Calculated properties

formula  symmetry  system  method  remark  result  expt.
La6TaO12  R-3  neutral Cu in an interstitial position, 38-atom host supercell  DFT (r2SCAN)  -  density of states within about 0.4 eV of the Fermi energy 0.004 states/eV per atom; net spin magnetisation per cell 1 μB; largest local spin magnetic moment μ_spin 0.545 μB  -
Nb4InC2Se (11-20)  P-6m2  slab thickness = 6.5 Å  DFT-PBEsol  -  surface formation energy 2.26 J m⁻²  -
wurtzite-stannite Cu2ZnGeS4  Pmn2_1  vanadium replacing Zn, on 1 of 4 sublattice sites  hybrid DFT (HSE06)  -  theoretical largest energy gap near the Fermi level 1.424 eV; theoretical occupied-unoccupied gap 1.424 eV; net spin magnetisation per cell 3 μB; largest local spin magnetic moment μ_spin 2.498 μB  undoped Cu2ZnGeS4 (orthorhombic, Pmn21): band gap = 2.04 eV
TiAl7  Fm-3m  neutral Ti-site vacancy, 32-atom host supercell  DFT (r2SCAN)  -  density of states within about 0.4 eV of the Fermi energy 0.475 states/eV per atom  -
ordered Hf0.375Zr0.625N  P-1  neutral N-site vacancy (site 2 of 4), 32 atoms per supercell, pure elements as reference  DFT-PBEsol  -  ΔEf 3.39 eV  -
SnPt2SSe5  P3m1  -  r2SCAN+D3(BJ)  -  a-axis lattice constant 3.723 Å; cell length c 16.75 Å  -
Sn3SiSeO7  C2  -  DFT (r2SCAN)  -  theoretical E_gap 1.18 eV  -
Sc2Ta3C4 (001)  C2/m  slab thickness = 6.9 Å  DFT (r2SCAN)  -  surface formation energy 1.82 J m⁻²  -
InGa3N2As2 (11-20)  P3m1  slab thickness = 5.4 Å  hybrid DFT (HSE06)  -  theoretical E_gap 1.29 eV  -
In3Ga2P2As3 (010)  Cm  slab thickness = 4.1 Å  DFT (r2SCAN)  -  E_vac − E_VBM 5.49 eV  -
Zr4S7Se  Cm  sheet, 1 layer  HSE06+D3  -  theoretical E_gap 1.82 eV  -
LuAg4  I4/m  -  hybrid DFT (HSE06)  -  density of states within about 0.2 eV of the Fermi energy 0.271 states/eV per atom  -
Hf4SbAs2P  P-6m2  Pb substituting for Sb, 1 in 4  DFT (r2SCAN)  -  a-axis lattice constant 3.806 Å; cell length c 12.98 Å; average distance from the impurity site to the 6 nearest atoms 2.943 Å; volumetric strain based on volume per atom 0.395 %  -
D024 TiPt3 (0001)  -  slab thickness = 15.7 Å  optB88-vdW  doubtful: it includes the strain energy of another functional's geometry  surface formation energy 2.03 J m⁻²  -
CsBeCuS2  Cmme  -  DFT (r2SCAN)  -  a-axis lattice constant 5.565 Å; b-axis length 13.44 Å; cell length c 6.008 Å  -
NiNb2S6  C2/m  neutral S vacancy (next to 2 Nb and 1 Ni), 27-atom cell  N12  -  density of states within about 0.4 eV of the Fermi energy 0.284 states/eV per atom  -
ScPt2Ag  I4/mmm  neutral Ag on the Pt site, 32 atoms per supercell, pure elements as reference  PET-MAD-S 1.6 (machine-learned potential)  -  ΔEf 1.18 eV  -
Li2NiO2  P-3m1  (0001) surface, 4.9 Å film  DFT (r2SCAN)  -  CBM depth below vacuum 0.97 eV  -
Cd3ZnSe2Te2  Pmm2  Ga replacing Cd (site 1 of 3), on 1 of 12 sublattice sites  r2SCAN+SOC  doubtful: it includes the strain energy of another functional's geometry  ΔE_sub 1.16 eV  -
SrSnF6  R-3  neutral Sn-on-Sr antisite, 32-atom cell  DD-RSH-CAM  -  theoretical largest energy gap near the Fermi level 8.839 eV; theoretical occupied-unoccupied gap 8.839 eV  -
Ag4GeSb3Te8  R-3m  neutral Ag vacancy (site 2 of 2), 32-atom cell, from the pure elements  DFT-PBEsol  -  ΔEf 0.06 eV  -
SrScP  -  (100) film, about 10 Å thick (on the ordered crystal's own axes), with Zr for the outermost Sc  DFT (r2SCAN)  -  WF 3.35 eV  -
In3AlAs2Sb2  P3m1  Te replacing Sb (site 2 of 2), on 1 of 8 sublattice sites  DFT-PBEsol  doubtful  ΔE_sub -0.05 eV  -
BiSbTe3  Pmn2_1  nanosheet, 2 monolayers  rVV10  -  CBM effective mass 0.16 m_0  -